DFT results

Ni2In-type InCu2 (constrained to the Ni2In lattice) was studied in revPBE, where its density of electronic states g(E) within roughly 0.2 eV on either side of the Fermi level equals 0.188 states/eV per atom.
Within DFT (LDA), 1T-tantalum(IV) selenide (constrained to the HfSe2 lattice) is found to have a density of electronic states g(E) within roughly 0.2 eV on either side of the Fermi level of 0.729 states/eV per atom and a Fermi velocity averaged over the Fermi surface of 3.937 10⁵ m/s.
the Fe-Co-Ni compound FeCoNi2 (C2/m) was studied in DFT (LDA) (remark: doubtful), where its density of electronic states g(E) within roughly 0.2 eV on either side of the Fermi level equals 1.250 states/eV per atom.
the Ru-Al-Co compound RuAl2Co (Fm-3m) was studied in DFT-r2SCAN (remark: doubtful), where its density of electronic states g(E) within roughly 0.2 eV on either side of the Fermi level equals 0.365 states/eV per atom.
Within RPBE, ordered Si0.5Ge0.25Sn0.25 (P3m1) (+2.4% biaxial strain in (11-20), no Poisson relaxation) is found to have a density of electronic states g(E) within roughly 0.2 eV on either side of the Fermi level of 0.195 states/eV per atom.
VWS2Se2 (P3m1) (on the lattice of TaWS2Se2) was studied in PBE+D3(BJ), where its density of electronic states g(E) within roughly 0.2 eV on either side of the Fermi level equals 0.250 states/eV per atom, its degree of spin polarisation around EF equals -56.26 % and its largest atomic spin magnetic moment equals 0.810 μ_B.
Ag3Cu3SnGe (silver copper tin germanide) (Pmm2) (constrained to the Ag3Cu3SnSb lattice) was studied in DFT-PBEsol, where its density of electronic states g(E) within roughly 0.2 eV on either side of the Fermi level equals 0.303 states/eV per atom.
Within DFT-PBE, Hf2VN3 (hafnium vanadium nitride) (I4/mmm) is found to have a density of electronic states g(E) within roughly 0.2 eV on either side of the Fermi level of 0.437 states/eV per atom, a degree of spin polarisation around EF of 24.28 % and a largest atomic spin magnetic moment of 1.320 μ_B.
RuCoAgAl (F-43m) was studied in DFT-r2SCAN, where its density of electronic states g(E) within roughly 0.2 eV on either side of the Fermi level equals 0.653 states/eV per atom, its Fermi velocity averaged over the Fermi surface equals 3.218 10⁵ m/s, its degree of spin polarisation around EF equals -52.40 % and its largest atomic spin magnetic moment equals 1.716 μ_B.
the Li-Au-Cd compound LiAu6Cd (P4/mmm) (+3% [110]/[001] shear strain) was studied in DFT-PBEsol (remark: doubtful), where its density of electronic states g(E) within roughly 0.2 eV on either side of the Fermi level equals 0.302 states/eV per atom.
A freestanding sheet of ordered NbS1.5Se0.5 (+2.4% in-plane biaxial strain) was studied in DFT-r2SCAN, where its density of electronic states g(E) within roughly 0.2 eV on either side of the Fermi level equals 0.746 states/eV per atom, its E(ε) − E(0) equals 16.33 meV per atom and its avg. in-plane σ2D (tension > 0) equals 3.176 N/m.
SrZn2N2 (strontium zinc nitride) (P2/m) was studied in DFT-r2SCAN, where its density of electronic states g(E) within roughly 0.2 eV on either side of the Fermi level equals 0.173 states/eV per atom.
In2KCSb (P4mm) ((001) biaxial strain, ε = -1.5%) was studied in DFT-r2SCAN (remark: doubtful), where its density of electronic states g(E) within roughly 0.2 eV on either side of the Fermi level equals 0.259 states/eV per atom.
the Ag-Cu-Al compound AgCuAl (R3m) was studied in DFT (LDA) (remark: doubtful), where its density of electronic states g(E) within roughly 0.2 eV on either side of the Fermi level equals 0.281 states/eV per atom.
Within DFT (LDA), Li2PtGa (F-43m) is found to have a density of electronic states g(E) within roughly 0.2 eV on either side of the Fermi level of 0.327 states/eV per atom and a Fermi velocity averaged over the Fermi surface of 8.848 10⁵ m/s.
Ti3HfSi2Ge2 (Pm) was studied in DFT-PBEsol, where its density of electronic states g(E) within roughly 0.2 eV on either side of the Fermi level equals 0.294 states/eV per atom.
Within DFT (LDA), the Ru-Co-Pt-Al compound Ru2CoPtAl4 (Cmmm) is found to have a density of electronic states g(E) within roughly 0.2 eV on either side of the Fermi level of 0.415 states/eV per atom and a largest atomic spin magnetic moment of 0.000 μ_B.
Within DFT (LDA), AuSbS2 (P4mm) (-1.2% strain applied along the [110] axis) is found to have a density of electronic states g(E) within roughly 0.2 eV on either side of the Fermi level of 0.231 states/eV per atom and a Fermi velocity averaged over the Fermi surface of 10.45 10⁵ m/s.
the Ti-Ta-Ru compound TiTa3Ru4 (Cmmm) was studied in r²SCAN+rVV10, where its density of electronic states g(E) within roughly 0.2 eV on either side of the Fermi level equals 0.879 states/eV per atom.
Within RPBE, TiVO4 (titanium vanadium oxide) (Imm2) is found to have a density of electronic states g(E) within roughly 0.2 eV on either side of the Fermi level of 0.460 states/eV per atom and a largest atomic spin magnetic moment of 0.796 μ_B.
Cr2CN (P-6m2) (-4.5% uniaxial deformation along [0001], cell otherwise fixed) was studied in RPBE, where its density of electronic states g(E) within roughly 0.2 eV on either side of the Fermi level equals 0.451 states/eV per atom.
KCuI3 (potassium copper iodide) (P6_3/mmc) was studied in DFT-PBE, where its density of electronic states g(E) within roughly 0.2 eV on either side of the Fermi level equals 0.800 states/eV per atom.
MgMnSb2 (magnesium manganese antimonide) (P4/nmm) was studied in DFT-PBEsol, where its density of electronic states g(E) within roughly 0.2 eV on either side of the Fermi level equals 0.541 states/eV per atom and its largest atomic spin magnetic moment equals 3.136 μ_B.
K5NBr2 (P4/mmm) (under an applied pressure of 2 GPa) was studied in DFT-PBE (remark: doubtful), where its density of electronic states g(E) within roughly 0.2 eV on either side of the Fermi level equals 0.132 states/eV per atom.
Within vdW-DF2, AlB3N2Sb2 (Cm) is found to have a density of electronic states g(E) within roughly 0.2 eV on either side of the Fermi level of 0.210 states/eV per atom.
Within PBE+D3(BJ), VSSe (P-6m2) (-2% biaxial strain in the (0001) plane) is found to have a density of electronic states g(E) within roughly 0.2 eV on either side of the Fermi level of 0.594 states/eV per atom, a degree of spin polarisation around EF of -13.92 %, a largest atomic spin magnetic moment of 0.633 μ_B, an E(ε) − E(0) of 9.398 meV per atom and an average in-plane normal stress (+ tensile, − compressive) of -4.068 GPa.
Within DFT-PBE, AlHfCaSrO6 (F-43m) ((001) biaxial strain, ε = -1.5%) is found to have a density of electronic states g(E) within roughly 0.2 eV on either side of the Fermi level of 0.450 states/eV per atom, an E(ε) − E(0) of 5.992 meV per atom and an average in-plane normal stress (+ tensile, − compressive) of -5.182 GPa.
Within GFN1-xTB (tight binding), WNbS2Se2 (P-6m2) (under an applied pressure of 2 GPa) is found to have a density of electronic states g(E) within roughly 0.2 eV on either side of the Fermi level of 0.821 states/eV per atom.
the K-Y-Pt-Bi compound KYPt2Bi2 (Pmm2) was studied in DFT-PBE, where its density of electronic states g(E) within roughly 0.2 eV on either side of the Fermi level equals 0.304 states/eV per atom.
PdNi3Si4 (palladium nickel silicide) (Pm) (+1.2% strain applied along the [001] axis) was studied in WC, where its density of electronic states g(E) within roughly 0.2 eV on either side of the Fermi level equals 0.271 states/eV per atom.
PbSi4CGe4 (Imm2) was studied in DFT (LDA) (remark: doubtful), where its density of electronic states g(E) within roughly 0.2 eV on either side of the Fermi level equals 0.147 states/eV per atom.
the Li-Pt-Pb compound Li6PtPb2 (P-62m) was studied in SCAN, where its density of electronic states g(E) within roughly 0.2 eV on either side of the Fermi level equals 0.219 states/eV per atom.